TiSn2O4 in P42/mbc, compare: mixture / RPBE against the same mixture relaxed again / RPBE reaction energy for formation from the competing phases -37 meV/atom
MoRhP in No. 62, compare: mixture / RPBE against the same mixture relaxed again / RPBE reaction energy for formation from the competing phases 9 meV/atom
Sc5Sb2 in No. 63, compare: mixture / RPBE against the same mixture relaxed again / RPBE reaction energy for formation from the competing phases 16 meV/atom
CaZrGe2O7 in No. 5, compare: mixture / RPBE against the same mixture relaxed again / RPBE reaction energy for formation from the competing phases -55 meV/atom